- MnCo8 [I4/mmm]: r²SCAN formation energy from the elements -0.04 eV atom⁻¹